DFT results

Ga1 N1, $\mathrm{F_{N}}$–$\mathrm{Fe_{Ga}}$, charge +2, spin 5/2, about Cs symmetry, nucleus: N with 1 Fe at 1.92 Å and 3 Ga at 1.95 to 1.97 Å, 1.92 Å from the atom with the most spin by hybrid DFT (HSE06) → isotropic ¹⁴N hyperfine coupling a 4.61 MHz, axial ¹⁴N hyperfine coupling b (A∥ = a + 2b) 0.94 MHz, quadrupole coupling eQVzz/h of ¹⁴N -0.64 MHz, field-gradient asymmetry η 0.46, net spin on the atom (in its Voronoi cell) 0.194 electrons, net s spin on the atom (in its PAW sphere) 0.009 electrons
Al1 N1, $\mathrm{Pt_{Al}}$, charge 0, spin 3/2, about C3v symmetry, nucleus: N with 3 Al at 1.87 to 1.88 Å and 1 Pt at 2.09 Å, 2.09 Å from the atom with the most spin, mean of 3 alike by hybrid DFT (HSE06) → isotropic ¹⁴N hyperfine coupling a 7.49 MHz, axial ¹⁴N hyperfine coupling b (A∥ = a + 2b) 3.14 MHz, quadrupole coupling eQVzz/h of ¹⁴N 2.56 MHz, field-gradient asymmetry η 0.01, net spin on the atom (in its Voronoi cell) 0.293 electrons, net s spin on the atom (in its PAW sphere) 0.011 electrons
hexagonal BN, $\mathrm{Al_{B}}$–$\mathrm{Si_{B}}$, at the measured lattice, charge 0, spin 1/2, about C1 symmetry, nucleus: N with 1 B at 1.41 Å, 1 Si at 1.68 Å and 1 Al at 1.75 Å, 1.68 Å from the atom with the most spin by hybrid DFT (HSE06) → isotropic ¹⁴N hyperfine coupling a 14.1 MHz, axial ¹⁴N hyperfine coupling b (A∥ = a + 2b) 5.12 MHz, quadrupole coupling eQVzz/h of ¹⁴N -2.06 MHz, field-gradient asymmetry η 0.46, net spin on the atom (in its Voronoi cell) 0.092 electrons, net s spin on the atom (in its PAW sphere) 0.006 electrons
sinoite (Si$_2$N$_2$O), $\mathrm{N_{O}}$–$\mathrm{N_{O}}$, charge -1, spin 1/2, about Cs symmetry, nucleus: N with 3 Si at 1.72 to 1.73 Å, 2.65 Å from the atom with the most spin, mean of 2 alike by hybrid DFT (HSE06) (remark: this charge is never the stable one) → isotropic ¹⁴N hyperfine coupling a 8.67 MHz, axial ¹⁴N hyperfine coupling b (A∥ = a + 2b) 2.87 MHz, quadrupole coupling eQVzz/h of ¹⁴N -1.94 MHz, field-gradient asymmetry η 0.07, net spin on the atom (in its Voronoi cell) 0.049 electrons, net s spin on the atom (in its PAW sphere) 0.004 electrons
β-Si$_3$N$_4$ (space group P6$_3$/m, #176), $\mathrm{Ag_{Si}}$, charge -1, spin 1, about Cs symmetry, nucleus: N with 2 Si at 1.67 to 1.68 Å and 1 Ag at 2.08 Å, 2.08 Å from the atom with the most spin by r²SCAN on HSE06 geometries (remark: in a test radical the isotropic part was over 25% off the all-electron value) → isotropic ¹⁴N hyperfine coupling a 24.8 MHz, axial ¹⁴N hyperfine coupling b (A∥ = a + 2b) 9.53 MHz